DFT results

amorphous silicon aluminum boron strontium oxynitride (Si0.58Al0.15B0.14Sr0.13O0.562N0.776)
functional: r2SCAN+rVV10
remark: a learned potential made the glass
average Born dynamical charge of aluminum: 2.71 e
average Born dynamical charge of boron: 1.94 e
average Born dynamical charge of nitrogen: -2.25 e
average Born dynamical charge of oxygen: -1.92 e
average Born dynamical charge of silicon: 3.12 e
average Born dynamical charge of strontium: 2.52 e

amorphous Mg50Si50 oxide
functional: r2SCAN+rVV10
remark: a learned potential made the glass
average Born dynamical charge of magnesium: 2.02 e
average Born dynamical charge of oxygen: -1.68 e
average Born dynamical charge of silicon: 3.02 e

a-Se0.89In0.06Ge0.05
functional: r2SCAN+rVV10
remark: a learned potential made the glass
average Born dynamical charge of germanium: 2.49 e
average Born dynamical charge of indium: 2.74 e
average Born dynamical charge of selenium: -0.33 e

a-Ge0.54Si0.26Ti0.2Ox
functional: r2SCAN+rVV10
remark: a learned potential made the glass
average Born dynamical charge of germanium: 3.42 e
average Born dynamical charge of oxygen: -1.78 e
average Born dynamical charge of silicon: 3.45 e
average Born dynamical charge of titanium: 4.11 e

a-Ti0.58Nb0.23Bi0.14Si0.05O2.04
functional: r2SCAN+rVV10
remark: a learned potential made the glass
average Born dynamical charge of bismuth: 4.63 e
average Born dynamical charge of niobium: 6.27 e
average Born dynamical charge of oxygen: -2.63 e
average Born dynamical charge of silicon: 4.13 e
average Born dynamical charge of titanium: 5.23 e

a-Sn0.42Si0.24Zr0.2In0.14O1.93
functional: r2SCAN+rVV10
remark: a learned potential made the glass
average Born dynamical charge of indium: 3.35 e
average Born dynamical charge of oxygen: -2.07 e
average Born dynamical charge of silicon: 3.48 e
average Born dynamical charge of tin: 4.02 e
average Born dynamical charge of zirconium: 4.87 e

a-Ta0.63La0.37O2.13
functional: r2SCAN+rVV10
remark: a learned potential made the glass
average Born dynamical charge of lanthanum: 4.35 e
average Born dynamical charge of oxygen: -2.46 e
average Born dynamical charge of tantalum: 5.74 e

a-O-La-Si (18.2 at.% La and 18.2 at.% Si, balance O)
functional: r2SCAN+rVV10
remark: a learned potential made the glass
average Born dynamical charge of lanthanum: 4.03 e
average Born dynamical charge of oxygen: -2.06 e
average Born dynamical charge of silicon: 3.17 e